Calculated properties

Crystal	Space group	System	Theory	E_surf [J/m^2]
Li₃SbO₄ (lithium orthoantimonate)	P2/c	(0 1 0) slab	r2SCAN	1.0
Hf₃GeO₈	I-42m	(1 0 0) slab	r2SCAN	1.7
Ti₂InN	P6₃/mmc	(20-21) slab	r2SCAN	1.6
LaCrTeO₆	P-31c	(0001) slab	r2SCAN	1.4
ScNi4Si	Cmmm	(110) surface, no spin	r2SCAN	2.1
TaMnP	Pnma	(2 1 0) slab	r2SCAN	1.8
HfNi4As2	P42/mnm	(211) surface, no spin	r2SCAN	1.5
EuGa4	I4/mmm	(101) surface	r2SCAN	0.8